Within PBEsol at r2SCAN's lattice, the (Ga_As–S_As) defect complex in zinc blende AsGa (Cs-symmetric defect, net charge 0) is found to have a mean S–Ga distance over 4 neighbors of the defect S atom in a 64-site cell with one k-point of 2.474 Å.